Simulation summary

| Crystal | Space group | System | Method | Mean distance to the nearest neighbour [Å] | Mean distance from the Ba site to its 3 nearest neighbours [Å] |
|---|---|---|---|---|---|
| Ba$_{2}$CCl$_{2}$N$_{2}$ | C2/m, No. 12 | in the Sr$_{2}$CN$_{2}$Cl$_{2}$ lattice | r2SCAN | 2.124 | 2.657 |